First-principles data

Within DFT-HSE06, triclinic HfMnO6V2 (P1) is found to have a computed smallest direct band-gap energy E_g,dir of 2.52 eV and a bandgap calculated with spin–orbit coupling (SOC) of 2.52 eV.
CePtSb (F-43m) was studied in DFT-HSE06, where its computed smallest direct band-gap energy E_g,dir equals 1.03 eV.